[DFT-r2SCAN] KBiTi2O6 (space group P4mm): average volume per atom = 12.7 A^3/atom
[r²SCAN+rVV10] GeMgTe2 (space group R-3m): min. optical phonon freq. (Γ point) = 42 cm^-1, max. Gamma-point phonon frequency (incl. LO/TO splitting) = 254 cm^-1
[DFT-HSE06] CaIn2Te4 (space group I422): calculated band gap Eg = 1.37 eV
[DFT-r2SCAN] CuHHoP (space group P4/nmm): intrinsic Seebeck coefficient S at 300 K (consensus of both scattering models) = -24 uV/K
[r²SCAN with spin-orbit coupling] In3AlAs2Te3 (space group Cm): single-axis share of the spin texture at the conduction band minimum in r²SCAN = 95 %, r2SCAN spin splitting at the conduction band minimum = 12 meV, r²SCAN VB-edge uniaxial spin fraction = 80 %, spin splitting at the top of the valence band with the r2SCAN meta-GGA = 33 meV, Rashba coupling strength αR at the bottom of the conduction band in r2SCAN = 0.82 eV Å
[DFT-r2SCAN] BiLiSr (space group P63/mmc): average volume per atom = 29.6 A^3/atom
[DFT-r2SCAN] PdSbZr4 (space group I422): average volume per atom = 21.5 A^3/atom
[r²SCAN+D4] WMoS4 (space group P-6m2): crystal density = 5.69 g/cm3, E_compound − E_competing phases = 22 meV/atom